DFT-r2SCAN gives orthorhombic GeS (Pnma) (temperature: 300, carriers: holes, doping: 19) a mobility of holes at 300 K by AMSET along the second-best axis of 24 cm²/(V s), a share of polar phonons in the pure crystal's scattering of holes at 300 K of 94 %, a rate at which polar phonons scatter holes in the pure crystal at 300 K of 51.2 per ps, a mobility with 10¹⁹ holes per cm³ at 300 K by AMSET of 30 cm²/(V s), a conductivity with 10¹⁹ holes per cm³ at 300 K by AMSET of 48 S/cm and a peak power factor with holes at 300 K by AMSET along the best axis of 14.4 μW/(cm K²).